DFT results

Crystal, Case, Functional, Magnetic moment [Bohr magnetons per atom]
cobalt blue (CoAl2O4), +2.4% equibiaxial strain in (001), PBE, 0.00